Simulation summary

Task: estimate the DD-PBE0 on HSE06 geometries result for As on Ga's site next to Sn on Ga's site in zinc-blende GaAs [F-43m] (charge 0, spin 1/2, about Cs symmetry, nucleus: As with 2 Ga at 2.45 Å and 1 Sn at 2.57 Å, 3.24 Å from the atom with the most spin).
Answer: ⁷⁵As nuclear quadrupole coupling constant 92.6 MHz and spin-up minus spin-down electron count in the atom's Voronoi cell 0.027 electrons